Within scalar-relativistic CCSD(T), an isolated pair of neutral He and Cd atoms (lowest electronic state found, relative to the separate atoms) (remark: not checked against measurements) is found to have a V(r = 2.2 Å) of 0.521 eV, a V(r = 2.4 Å) of 0.304 eV, a V(r = 2.6 Å) of 0.174 eV, a V(r = 2.8 Å) of 0.096 eV, a V(r = 3 Å) of 0.052 eV and a V(r = 3.25 Å) of 0.021 eV. the isolated neutral F–Pb diatomic system (lowest-lying state found, measured from the free-atom dissociation limit) was studied in scalar-relativistic r²SCAN (remark: not checked against measurements; lacks spin-orbit coupling, which matters here), where its V(r = 1.5 Å) equals 2.917 eV, its V(r = 1.6 Å) equals -0.598 eV and its V(r = 1.8 Å) equals -3.867 eV. the isolated neutral P–Mn diatomic system (lowest-lying state found, measured from the free-atom dissociation limit) was studied in scalar-relativistic PBE0 (remark: not checked against measurements), where its V(r = 1.1 Å) equals 38.66 eV, its V(r = 1.2 Å) equals 24.55 eV, its V(r = 1.3 Å) equals 15.37 eV, its V(r = 1.4 Å) equals 9.174 eV, its V(r = 1.5 Å) equals 5.155 eV and its V(r = 1.6 Å) equals 2.592 eV. the isolated neutral F–Zn diatomic system (lowest-lying state found, measured from the free-atom dissociation limit) was studied in scalar-relativistic MP2 (remark: not checked against measurements), where its V(r = 0.15 Å) equals 9161.8 eV, its V(r = 0.2 Å) equals 5204.7 eV, its V(r = 0.25 Å) equals 3278.6 eV, its V(r = 0.3 Å) equals 2215.1 eV, its V(r = 0.35 Å) equals 1493.7 eV and its V(r = 0.4 Å) equals 1023.9 eV. Within scalar-relativistic PBE0, the isolated neutral Co–Ba diatomic system (lowest-lying state found, measured from the free-atom dissociation limit) (remark: not checked against measurements) is found to have a V(r = 2.2 Å) of -0.674 eV. Within scalar-relativistic LDA, an isolated pair of neutral Cr and Sb atoms (lowest electronic state found, relative to the separate atoms) (remark: not checked against measurements) is found to have a V(r = 0.3 Å) of 7839.6 eV, a V(r = 0.35 Å) of 5285.1 eV, a V(r = 0.4 Å) of 3701.6 eV, a V(r = 0.45 Å) of 2680.7 eV, a V(r = 0.5 Å) of 1971.7 eV and a V(r = 0.6 Å) of 1065.1 eV. Within scalar-relativistic ωB97M-V, the isolated neutral Ga–Te diatomic system (lowest-lying state found, measured from the free-atom dissociation limit) (remark: not checked against measurements; the basis may hold a barely bound electron too tightly) is found to have a V(r = 0.4 Å) of 4623.5 eV. the isolated neutral S–Ti diatomic system (lowest-lying state found, measured from the free-atom dissociation limit) was studied in scalar-relativistic CCSD(T) (remark: not checked against measurements), where its V(r = 1.6 Å) equals 0.593 eV and its V(r = 1.8 Å) equals -3.045 eV. Within scalar-relativistic MP2, an isolated pair of neutral N and I atoms (lowest electronic state found, relative to the separate atoms) (remark: not checked against measurements) is found to have a V(r = 0.7 Å) of 267.5 eV, a V(r = 0.8 Å) of 169.5 eV, a V(r = 0.9 Å) of 110.2 eV, a V(r = 1 Å) of 69.27 eV, a V(r = 1.1 Å) of 42.09 eV and a V(r = 1.2 Å) of 24.53 eV. Within scalar-relativistic Hartree-Fock, the isolated neutral Mo–Rh diatomic system (lowest-lying state found, measured from the free-atom dissociation limit) (remark: not checked against measurements) is found to have a V(r = 0.3 Å) of 11133.1 eV, a V(r = 0.35 Å) of 7640.0 eV, a V(r = 0.4 Å) of 5324.5 eV, a V(r = 0.45 Å) of 3751.7 eV, a V(r = 0.5 Å) of 2731.4 eV and a V(r = 0.6 Å) of 1556.7 eV. Within scalar-relativistic MP2, the isolated neutral B–Hg diatomic system (lowest-lying state found, measured from the free-atom dissociation limit) (remark: not checked against measurements) is found to have a V(r = 1.1 Å) of 32.25 eV, a V(r = 1.2 Å) of 20.58 eV, a V(r = 1.3 Å) of 13.08 eV, a V(r = 1.4 Å) of 8.282 eV, a V(r = 1.5 Å) of 5.036 eV and a V(r = 1.6 Å) of 2.937 eV. the isolated neutral Co–Pb diatomic system (lowest-lying state found, measured from the free-atom dissociation limit) was studied in scalar-relativistic r²SCAN (remark: not checked against measurements; r2SCAN's free Co atom has a configuration that isn't the lowest in CCSD(T); lacks spin-orbit coupling, which matters here), where its V(r = 1.6 Å) equals 12.42 eV, its V(r = 1.8 Å) equals 3.347 eV, its V(r = 2 Å) equals -0.427 eV and its V(r = 2.2 Å) equals -1.857 eV. Within scalar-relativistic LDA, the isolated neutral Y–Bi diatomic system (lowest-lying state found, measured from the free-atom dissociation limit) (remark: not checked against measurements) is found to have a V(r = 0.35 Å) of 10872.2 eV, a V(r = 0.4 Å) of 7491.5 eV, a V(r = 0.45 Å) of 5252.2 eV, a V(r = 0.5 Å) of 3765.0 eV, a V(r = 0.6 Å) of 2080.3 eV and a V(r = 0.7 Å) of 1226.3 eV. Within scalar-relativistic CCSD(T), the isolated neutral Cr–Ge diatomic system (lowest-lying state found, measured from the free-atom dissociation limit) (remark: not checked against measurements) is found to have a V(r = 1.2 Å) of 40.44 eV, a V(r = 1.3 Å) of 25.27 eV, a V(r = 1.4 Å) of 15.74 eV, a V(r = 1.5 Å) of 9.620 eV, a V(r = 1.6 Å) of 5.640 eV and a V(r = 1.8 Å) of 1.378 eV. Within scalar-relativistic ωB97M-V, an isolated pair of neutral Ar and Au atoms (lowest electronic state found, relative to the separate atoms) (remark: not checked against measurements) is found to have a V(r = 0.7 Å) of 656.6 eV, a V(r = 0.8 Å) of 393.0 eV, a V(r = 0.9 Å) of 240.5 eV, a V(r = 1 Å) of 151.6 eV, a V(r = 1.1 Å) of 98.03 eV and a V(r = 1.2 Å) of 64.39 eV. Within scalar-relativistic MP2, the isolated neutral Cr–Cs diatomic system (lowest-lying state found, measured from the free-atom dissociation limit) (remark: not checked against measurements) is found to have a V(r = 1 Å) of 171.0 eV, a V(r = 1.1 Å) of 112.0 eV, a V(r = 1.2 Å) of 75.43 eV, a V(r = 1.3 Å) of 50.53 eV, a V(r = 1.4 Å) of 33.60 eV and a V(r = 1.6 Å) of 16.09 eV. Within scalar-relativistic r²SCAN, the isolated neutral Sr–In diatomic system (lowest-lying state found, measured from the free-atom dissociation limit) (remark: not checked against measurements) is found to have a V(r = 2.2 Å) of 2.680 eV, a V(r = 2.4 Å) of 0.932 eV, a V(r = 2.6 Å) of 0.024 eV and a V(r = 2.8 Å) of -0.384 eV. the isolated neutral Ga–Zr diatomic system (lowest-lying state found, measured from the free-atom dissociation limit) was studied in scalar-relativistic PBE0 (remark: not checked against measurements), where its V(r = 2.2 Å) equals -0.985 eV and its V(r = 2.4 Å) equals -1.751 eV. an isolated pair of neutral Au and Tl atoms (lowest electronic state found, relative to the separate atoms) was studied in scalar-relativistic CCSD(T) (remark: not checked against measurements), where its V(r = 0.45 Å) equals 8306.9 eV, its V(r = 0.9 Å) equals 623.6 eV, its V(r = 1 Å) equals 394.0 eV and its V(r = 1.1 Å) equals 254.3 eV. an isolated pair of neutral Ti and Mo atoms (lowest electronic state found, relative to the separate atoms) was studied in scalar-relativistic MP2 (remark: not checked against measurements), where its V(r = 0.8 Å) equals 296.8 eV, its V(r = 0.9 Å) equals 170.2 eV, its V(r = 1 Å) equals 98.80 eV, its V(r = 1.1 Å) equals 56.74 eV and its V(r = 2 Å) equals -0.610 eV. Within scalar-relativistic r²SCAN, the isolated neutral Zn–Mo diatomic system (lowest-lying state found, measured from the free-atom dissociation limit) (remark: not checked against measurements) is found to have a V(r = 1.3 Å) of 36.87 eV, a V(r = 1.4 Å) of 24.66 eV, a V(r = 1.5 Å) of 16.66 eV, a V(r = 1.6 Å) of 11.22 eV, a V(r = 1.8 Å) of 5.115 eV and a V(r = 2 Å) of 1.961 eV. the isolated neutral Co–Br diatomic system (lowest-lying state found, measured from the free-atom dissociation limit) was studied in scalar-relativistic MP2 (remark: not checked against measurements), where its V(r = 0.9 Å) equals 166.5 eV, its V(r = 1 Å) equals 99.20 eV, its V(r = 1.1 Å) equals 61.23 eV, its V(r = 1.2 Å) equals 37.25 eV, its V(r = 1.3 Å) equals 22.39 eV and its V(r = 1.4 Å) equals 12.88 eV. an isolated pair of neutral Os and Pt atoms (lowest electronic state found, relative to the separate atoms) was studied in scalar-relativistic CCSD(T) (remark: not checked against measurements), where its V(r = 0.45 Å) equals 7774.8 eV, its V(r = 0.5 Å) equals 5432.0 eV and its V(r = 1 Å) equals 312.1 eV. an isolated pair of neutral Ti and In atoms (lowest electronic state found, relative to the separate atoms) was studied in scalar-relativistic CCSD(T) (remark: not checked against measurements), where its V(r = 1.3 Å) equals 46.55 eV, its V(r = 1.4 Å) equals 31.77 eV, its V(r = 1.5 Å) equals 21.84 eV, its V(r = 1.6 Å) equals 14.88 eV, its V(r = 1.8 Å) equals 6.927 eV and its V(r = 2 Å) equals 2.797 eV. Within scalar-relativistic MP2, an isolated pair of neutral Lu and Ir atoms (lowest electronic state found, relative to the separate atoms) (remark: not checked against measurements; lacks spin-orbit coupling, which matters here) is found to have a V(r = 1.1 Å) of 156.3 eV. the isolated neutral P–Se diatomic system (lowest-lying state found, measured from the free-atom dissociation limit) was studied in scalar-relativistic Hartree-Fock (remark: not checked against measurements), where its V(r = 0.2 Å) equals 9625.9 eV, its V(r = 0.25 Å) equals 5983.4 eV, its V(r = 0.3 Å) equals 3876.6 eV, its V(r = 0.35 Å) equals 2632.2 eV, its V(r = 0.4 Å) equals 1869.5 eV and its V(r = 0.45 Å) equals 1379.9 eV. Within scalar-relativistic ωB97M-V, a free pair of neutral selenium atoms (lowest-lying state found, measured from the free-atom dissociation limit) (remark: not checked against measurements) is found to have a V(r = 1.2 Å) of 56.14 eV, a V(r = 1.3 Å) of 35.46 eV, a V(r = 1.4 Å) of 21.45 eV, a V(r = 1.5 Å) of 12.04 eV, a V(r = 1.6 Å) of 5.812 eV and a V(r = 1.8 Å) of -0.732 eV. Within scalar-relativistic PBE0, the isolated neutral Rh–Cs diatomic system (lowest-lying state found, measured from the free-atom dissociation limit) (remark: not checked against measurements) is found to have a V(r = 0.8 Å) of 680.2 eV, a V(r = 0.9 Å) of 432.7 eV, a V(r = 1 Å) of 273.3 eV, a V(r = 1.1 Å) of 171.6 eV, a V(r = 1.2 Å) of 107.6 eV and a V(r = 1.3 Å) of 67.38 eV. Within scalar-relativistic LDA, an isolated pair of neutral O and La atoms (lowest electronic state found, relative to the separate atoms) (remark: not checked against measurements) is found to have a V(r = 1.2 Å) of 10.89 eV, a V(r = 1.3 Å) of 1.406 eV, a V(r = 1.4 Å) of -4.108 eV and a V(r = 1.5 Å) of -7.277 eV. the isolated neutral B–As diatomic system (lowest-lying state found, measured from the free-atom dissociation limit) was studied in scalar-relativistic ωB97M-V (remark: not checked against measurements), where its V(r = 0.1 Å) equals 11471.0 eV, its V(r = 0.125 Å) equals 7942.8 eV, its V(r = 0.15 Å) equals 5735.1 eV, its V(r = 0.2 Å) equals 3258.5 eV, its V(r = 0.25 Å) equals 2033.6 eV and its V(r = 0.3 Å) equals 1370.3 eV. Within scalar-relativistic MP2, the isolated neutral K–Ni diatomic system (lowest-lying state found, measured from the free-atom dissociation limit) (remark: not checked against measurements) is found to have a V(r = 1.1 Å) of 38.27 eV, a V(r = 1.2 Å) of 22.63 eV, a V(r = 1.5 Å) of 4.146 eV, a V(r = 2 Å) of 0.262 eV and a V(r = 2.2 Å) of -0.592 eV. Within scalar-relativistic r²SCAN, the isolated neutral Ti–Sn diatomic system (lowest-lying state found, measured from the free-atom dissociation limit) (remark: not checked against measurements; r2SCAN's free Ti atom has a configuration that isn't the lowest in CCSD(T)) is found to have a V(r = 1 Å) of 158.7 eV, a V(r = 1.1 Å) of 107.1 eV, a V(r = 1.2 Å) of 71.54 eV, a V(r = 1.3 Å) of 47.68 eV, a V(r = 1.4 Å) of 31.43 eV and a V(r = 1.5 Å) of 20.48 eV.